Calculated properties

r2SCAN meta-GGA predicts that B<sub>3</sub>Ru<sub>2</sub> [R-3m] has an absorption length at 30.4 nm (TDDFT) of 23.4 nm, an absorption length at 58.4 nm (TDDFT) of 5.1 nm, a TDDFT reflectance at 30.4 nm of 1.37 % and a TDDFT reflectance at 58.4 nm of 34.0 %.

r2SCAN meta-GGA predicts that CrLa<sub>3</sub>S<sub>6</sub> [Pnnm] has an absorption length at 30.4 nm (TDDFT) of 59.8 nm, an absorption length at 58.4 nm (TDDFT) of 10.8 nm, a TDDFT reflectance at 30.4 nm of 0.73 % and a TDDFT reflectance at 58.4 nm of 7.8 %.

r2SCAN meta-GGA predicts that BeRu<sub>2</sub>Si [Fm-3m] has an absorption length at 30.4 nm (TDDFT) of 21.6 nm, an absorption length at 58.4 nm (TDDFT) of 7.2 nm, a TDDFT reflectance at 30.4 nm of 1.03 % and a TDDFT reflectance at 58.4 nm of 28.9 %.

r2SCAN meta-GGA gives CMnN<sub>2</sub> [R-3m] an absorption length at 30.4 nm (TDDFT) of 21.0 nm, an absorption length at 58.4 nm (TDDFT) of 9.0 nm, a TDDFT reflectance at 30.4 nm of 0.84 % and a TDDFT reflectance at 58.4 nm of 10.5 %.

r2SCAN meta-GGA predicts that AlB<sub>2</sub> [P6/mmm] has an absorption length at 30.4 nm (TDDFT) of 74.7 nm, an absorption length at 58.4 nm (TDDFT) of 11.4 nm, a TDDFT reflectance at 30.4 nm of 0.76 % and a TDDFT reflectance at 58.4 nm of 31.8 %.

r2SCAN meta-GGA gives Ir<sub>2</sub>Rh [Immm] an absorption length at 30.4 nm (TDDFT) of 12.6 nm, an absorption length at 58.4 nm (TDDFT) of 3.5 nm, a TDDFT reflectance at 30.4 nm of 3.2 % and a TDDFT reflectance at 58.4 nm of 29.6 %.

r2SCAN meta-GGA gives B<sub>6</sub>IrRe<sub>2</sub> [P-62m] an absorption length at 30.4 nm (TDDFT) of 29.9 nm, an absorption length at 58.4 nm (TDDFT) of 5.4 nm, a TDDFT reflectance at 30.4 nm of 1.24 % and a TDDFT reflectance at 58.4 nm of 46.1 %.

r2SCAN meta-GGA predicts that VS [P63/mmc] has an absorption length at 30.4 nm (TDDFT) of 40.2 nm, an absorption length at 58.4 nm (TDDFT) of 9.6 nm, a TDDFT reflectance at 30.4 nm of 0.17 % and a TDDFT reflectance at 58.4 nm of 25.5 %.